CoGa₁₀NiSc₂ (space group P4/mmm, no. 123), neutral Ga vacancy (next to 7 Ga, 2 Ni and 2 Sc), 28-atom cell, μi = μi(pure element); PET-MAD-S 1.6 (machine-learned potential); defect formation energy 0.94 eV
Nb2W2S3Se5 (space group Pm), neutral W vacancy (next to 2 S and 4 Se), 24-atom cell, from the pure elements; rev-vdW-DF2 (remark: doubtful: it includes the strain energy of another functional's geometry); defect formation energy 3.98 eV